DFT results

1. InGaAlN3 in Cm: r2SCAN mean distance d_avg of the 4 nearest atoms from the N site 2.005 Å
2. SiSn in P-6m2, No. 187, -0.8% equibiaxial strain in (0001): HSE06 lattice parameter a 4.193 Å, unit-cell edge length c 6.996 Å, ρ 4.577 g/cc, avg. NN distance rNN 2.474 Å, distance from silicon to the closest atom in its first coordination shell 2.365 Å, first-shell Si bond distance (max.) 2.583 Å
3. MgCdSeS in Cc: TASK electron band mass 0.28 m₀
4. Sr3Ca3Ga4As8 in C2: PBEsol formation energy -0.9 eV/atom
5. RhHf2Mg in P4mm, No. 99, under an applied pressure of 6 GPa: HSE06 cell volume per atom 18 Å³ per atom
6. InAu2Pd in Fm-3m, No. 225: LAK electronic density of states near the Fermi level (within about 0.2 eV) 0.343 states/eV per atom, average electron speed at the Fermi level 11.37 10⁵ m/s, energy difference ΔE with respect to the P4/mmm phase 39.53 meV atom⁻¹
7. Al7ZnSr2 in P-4m2, No. 115: r2SCAN calculated electronic band gap 0.0 eV
8. LiRhGa2 in Fm-3m: SG4 electronic density of states near the Fermi level (within about 0.2 eV) 0.369 states/eV per atom, average electron speed at the Fermi level 8.431 10⁵ m/s, unscreened plasma energy averaged over polarisation directions 7.401 eV, ρ × λ (directional average) 8.071 10⁻¹⁶ Ω m²
9. TiZrNb2Si2 in I4mm: HSE06 lowest q = 0 optical phonon frequency ν_opt (minus sign if imaginary) 144.4 cm-1
10. Ti2NSb in R3m, No. 160: HSE06 electronic density of states near the Fermi level (within about 0.2 eV) 0.349 states/eV per atom, average electron speed at the Fermi level 5.876 10⁵ m/s
11. Sn3SiGe3C3 in Cm, No. 8: PBEsol electronic density of states near the Fermi level (within about 0.4 eV) 0.202 states/eV per atom, ω_max(Γ) of the simulation cell 673.5 cm-1
12. K2TlAsI6 in R3: PBEsol lowest q = 0 optical phonon frequency ν_opt (minus sign if imaginary) 26.29 cm-1
13. Ru2MoNb3 in Cmmm, No. 65, +1.5% equibiaxial strain in (001): r2SCAN first-shell Nb bond distance (max.) 3.194 Å, out-of-plane strain normal to (001) -1.244 %
14. Ga4BP5 in I-4, No. 82: r2SCAN calculated direct band gap 2.272 eV
15. TbFCl2 in C2/c, No. 15: PBEsol maximum local spin moment 5.798 μB
16. hexagonal Ga2S3 in P61, +2% biaxial strain in the (11-20) plane: HSE06 calculated direct band gap 2.849 eV; vs measured: unstrained Ga2S3 (Cc): band gap = 3.2 eV
17. Sn7C in Pm, No. 6, +5.4% shear deformation between [001] and [010]: HSE06 calculated electronic band gap 0.0 eV
18. SnAg4Ni in C2/m, No. 12: PBEsol (remark: without LO-TO splitting) ω_max(Γ) 195 cm-1
19. SnLiCo2 in Fm-3m, No. 225: PBEsol+DMFT largest screened d-shell local moment in the paramagnetic phase 0.256 μB, highest instantaneous on-site magnetic moment of the d electrons 1.394 μB, quasiparticle mass enhancement 1.648
20. Ta4Si3GeS4 in I-42m, No. 121: rVV10 (remark: without LO-TO splitting) ω_max(Γ) 456 cm-1
21. Au2HgSiS2Se2 in Fmm2, on the lattice of Ag2HgSiS2Se2: r2SCAN calculated electronic band gap 0.0 eV
22. CaB2GeO6 in R-3: LDA calculated electronic band gap 4.8 eV
23. SnGe2SeTe2 in P3m1: r2SCAN+rVV10 (remark: without LO-TO splitting) ω_max(Γ) 183 cm-1
24. La6CoO12 in R-3: r2SCAN formation energy -3.0 eV/atom